Computed values

Crystal, System, Theory, Remark, E − 0.75 E(perovskite BaZrO₃) − 0.25 E(perovskite CaZrO₃) [meV per formula unit]
perovskite BaZrO3 with 2 Ca for Ba in 8 formula units, "one quasi-random cell, stress-free", r2SCAN+rVV10, not checked against measurements; the perovskite cell's tilts and polarity may come from its cation order, 170.0